Computed values

Formula, Symmetry, System, experiment, Functional, Remark, net spin moment [Bohr magnetons per atom]
SrYCoO4, Cmmm, Amm2 order with 67% unlike pairs, -, r²SCAN, -, 0.3
Li4V3GaO8, C2/m, -, -, PBE+U, -, 0.1
hexagonal TiCr6Ge6, "P6/mmm, hexagonal", -, -, PBE, -, 0.0
cubic perovskite lanthanum cobalt oxide, -, -, "LaCoO3 (phase not stated): saturation moment per atom = 0.12 μB (10 K, tensile-strained epitaxial film on LSAT(110), magnetization curve)", PBE, doubtful, 0.3